DFT results

Calculations on a surface Ni atom (bonded to 5 Si, and to Cl of the adsorbate; 0.2 Å above the adsorbate-free surface's top heavy atom) beside reacted WCl5 (split into Cl4W (on Ni and Si) and Cl (on Si)) on pristine (010) facet of Pnma NiSi (smallest lattice constant b) (adsorbed at a surface density of 0.89 × 10¹⁴ per cm²) with RPBE ΔSCF on r²SCAN+rVV10 geometries (remark: its lab check passed, but had no case like this; the thin slab distorts; the surface is metastable, as it has a lower form; its calibration, in a metal, may not carry over; other products may be lower) yield a Ni 2p3/2 core-level binding energy relative to EF (calibrated against one experimental peak) of 852.53 eV.